DFT results

Formula, Symmetry, Functional, Result
Gd4Si3S12, R3c, r2SCAN, calculated band gap 2.3 eV
La3Ag2Ga, P4/mmm, r2SCAN, width of hyperbolic range 0.00 eV; mean interband ε2 from 800 to 2500 nm 38
ZnMo2O7, P21, r2SCAN, elastic constant (C11) 40.4 GPa; elastic constant (C12) 4.3 GPa; elastic constant (C13) -0.7 GPa; elastic constant (C22) 20.9 GPa; elastic constant (C23) 7.3 GPa; elastic constant (C33) 70.7 GPa
ordered Ba0.5Sr0.5Ag, Amm2, r2SCAN, mean Bader basin volume (Ba) 32.7 Å³; mean Bader basin volume (Sr) 24.9 Å³; mean Bader basin volume (Ag) 39.4 Å³
PdAg2Ga8, C2/m, r2SCAN, nearest neighbours (Ga–Ga) 2.52 Å; nearest neighbours (Pd–Ga) 2.53 Å; nearest neighbours (Ag–Ga) 2.66 Å
GdAgS2 (gadolinium silver sulfide), P4_12_12, r2SCAN, elastic constant (C11) 108 GPa; elastic constant (C12) 73.9 GPa; elastic constant (C13) 29.9 GPa; elastic constant (C33) 52.0 GPa; elastic constant (C44) 17.9 GPa; elastic constant (C66) 47.9 GPa
Ba(OH)I·4H2O, P-1, r2SCAN+rVV10, mean electron effective mass 0.44 m_e
FeTa2O6 (iron(II) tantalate), P2, r2SCAN+U, "sizes of spin moments (with spin-orbit coupling, Fe) 3.45 μB"
Pb3SbCl3, P2_1/m, r2SCAN+rVV10, "electrons per atom (filled shells, Pb 6s) 1.9; band centre from the valence band top (filled shells, Pb 6s) -7.89 eV; electrons per atom (filled shells, Pb 6p) 1.5; electrons per atom (filled shells, Sb 5s) 1.6; band centre from the valence band top (filled shells, Sb 5s) -8.78 eV; electrons per atom (filled shells, Sb 5p) 3.7"
Cs3MoF6 (cesium molybdenum fluoride), Fm-3m, r2SCAN+U, energy above hull 0.0 meV/atom; density 4.45 g/cm³
Sr2MgIr3Sn4, P-4m2, r2SCAN, states at the Fermi level 0.62 per eV per atom
SrRhPdGa2, I-4m2, r2SCAN, quadrupole coupling size (Ga) 9.38 MHz; highest NQR line (Ga) 4.71 MHz